Calculated properties

wurtzite AlN (P63mc), Ge on Al's site next to Hf on Al's site, charge -1, spin 1/2, about Cs symmetry, nucleus: Al with 4 N at 1.87 to 1.90 Å, 3.01 Å from the atom with the most spin, mean of 2 alike
functional: DD-PBE0 on HSE06 geometries
remark: the isotropic part lacks core polarization
isotropic hyperfine parameter a for ²⁷Al: 4.91 MHz
²⁷Al anisotropic hyperfine constant b (A∥ = a + 2b): 1.23 MHz

α-aluminum oxide (R-3c), La_Al-Cu_i associate, charge +3, spin 1, about C1 symmetry, nucleus: Al with 6 O at 1.80 to 1.98 Å and 1 Cu at 2.27 Å, 2.27 Å from the atom with the most spin
functional: HSE06 hybrid DFT
remark: the isotropic part lacks core polarization
isotropic hyperfine parameter a for ²⁷Al: -6.05 MHz
²⁷Al anisotropic hyperfine constant b (A∥ = a + 2b): 0.63 MHz